With HISS+SOC, we obtain for the (010) surface of Cs2AgNbS4 (space group Fddd) (10.6 Å film) a theoretical band gap of 2.81 eV.
With DFT (LDA), we obtain for RhPt$_2$Ga$_2$ (space group P-3m1, No. 164) (remark: doubtful: it includes the strain energy of another functional's geometry) a formation enthalpy of -0.54 eV per atom.